According to LDA, monoclinic ZrTe2Se (space group P21/m) (remark: doubtful: it includes the strain energy of another functional's geometry) has a heat of formation of -0.85 eV/atom.
At the LDA level, trigonal potassium lanthanum strontium fluoride (KLaSrF6) (space group P3) (remark: doubtful) shows a hole effective mass mh* harmonically averaged over directions of 2.000 m_e.
According to PBEsol, PdSi2 (space group Fm-3m) has a minimum optical phonon frequency ω_min at the Γ point (imaginary modes negative) of 250.2 cm-1.
According to PBEsol, tetragonal Nb-Ni-Al compound NbNi2Al (space group P4/mmm) (cell parameters taken from NbPd2Al) has an electronic density of states near the Fermi level (within about 0.2 eV) of 0.862 states/eV per atom, an average Fermi velocity of 3.564 10⁵ m/s, a Drude plasma energy ħω_p averaged over directions of 5.369 eV, a basal-plane Drude plasma energy ħω_p of 5.783 eV, a Drude plasma energy ħω_p along the c axis of 4.428 eV and a direction-averaged resistivity scaling figure of merit (ρ0λ) of 8.129 10⁻¹⁶ Ω m².
At the r2SCAN+SOC level, Hf2NbC3 (space group C2/m) shows an electronic density of states near the Fermi level (within about 0.4 eV) of 0.238 states/eV per atom.
At the EAM (force field) level, rhombohedral W-Au compound WAu4 (space group R-3m) shows an elastic modulus C44 of 23.01 GPa, a VRH Poisson's ratio of 0.413, a speed of sound (longitudinal, polycrystalline) of 3.326 km s⁻¹, a transverse wave speed cT in a polycrystalline solid of 1.280 km s⁻¹ and a θD from elastic constants of 167.4 K.
According to r2SCAN+D3(BJ), rhombohedral beryllium zinc selenide (BeZnSe2) (space group R-3m) has an electronic density of states near the Fermi level (within about 0.2 eV) of 0.134 states/eV per atom.
At the PBEsol level, tetragonal Ti-Ni-Pd compound Ti4NiPd (space group P4/mmm) shows an electronic density of states near the Fermi level (within about 0.4 eV) of 0.827 states/eV per atom.
According to r²SCAN, SrMnCoP2 (space group I-4m2) has a mean atomic volume of 16.5 Å3/atom.
At the r²SCAN level, monoclinic magnesium cadmium zinc sulfide (MgCdZnS3) (space group Cm) shows a conduction-band effective mass of 0.22 m_e.
At the PET-OMat-S (machine-learned potential) level, Ba2SrIn3Sn3H3 (space group R3) shows a heat of formation of -0.43 eV/atom.
At the r²SCAN level, tetragonal Cs4TlI4Cl (space group I4) (+0.8% [100] uniaxial strain) shows a minimum optical phonon frequency ω_min at the Γ point (imaginary modes negative) of 23.22 cm-1.
According to r²SCAN, PdPbCl6 (space group R-3m) has a heat of formation of -0.82 eV/atom.
At the HSE06 level, tetragonal yttrium platinum germanide (YPtGe3) (space group I4mm) shows a computed band gap Eg of 0.00 eV.
At the HSE06 level, orthorhombic HfTi2Au2NiAl3 (space group Amm2) (cell parameters taken from HfTi2Rh2NiAl3) shows a computed band gap Eg of 0.00 eV.
According to HSEsol, orthorhombic calcium peroxide (space group Cmcm) (+3% biaxial (001) strain at constant perpendicular cell length) has a computed band gap Eg of 4.27 eV.
According to PBEsol, rhombohedral lutetium cobalt oxide (Lu6CoO12) (space group R-3) has a heat of formation of -2.95 eV/atom.
According to PBEsol, rhombohedral rubidium barium fluoride (RbBaF3) (space group R3c) has an elastic modulus C33 of 31.57 GPa, an elastic modulus C44 of 13.70 GPa, a VRH Poisson's ratio of 0.336, a speed of sound (longitudinal, polycrystalline) of 3.407 km s⁻¹, a transverse wave speed cT in a polycrystalline solid of 1.694 km s⁻¹ and a θD from elastic constants of 198.8 K.
At the rVV10 level, PtCl3I (space group C2/m) (+2.4% biaxial strain in the (001) plane) (remark: without LO-TO splitting) shows a highest phonon wavenumber at q = 0 (without LO–TO splitting) of 308 cm-1.
According to SevenNet-l3i5 (machine-learned potential), monoclinic Nb-Co-Rh compound Nb10CoRh (space group C2/m) has a mean atomic volume of 17.5 Å3/atom.
At the SevenNet-0 (machine-learned potential) level, monoclinic Mg-Ti-Nb-Pb compound Mg6TiNb2Pb3 (space group C2/m) shows a mean atomic volume of 21.3 Å3/atom.
According to r²SCAN, tetragonal TiV2CN2 (space group I4mm) has an electronic density of states near the Fermi level (within about 0.2 eV) of 0.520 states/eV per atom, a Drude plasma energy ħω_p averaged over directions of 5.814 eV, a basal-plane Drude plasma energy ħω_p of 7.010 eV, a Drude plasma energy ħω_p along the c axis of 1.776 eV, a direction-averaged resistivity scaling figure of merit (ρ0λ) of 7.111 10⁻¹⁶ Ω m² and a basal-plane resistivity scaling figure of merit (ρ0λ) of 4.989 10⁻¹⁶ Ω m².
At the HSE06 level, monoclinic Ag-In compound Ag6In (space group C2/m) (cell parameters taken from Ag6Al) shows an electronic density of states near the Fermi level (within about 0.2 eV) of 0.228 states/eV per atom.
According to HSE06, tetragonal Sc-Pd-Ni compound Sc3Pd2Ni (space group P4/mmm) (-3% [110] uniaxial strain) (remark: doubtful) has an energy relative to the unstrained structure of 6.345 meV/atom.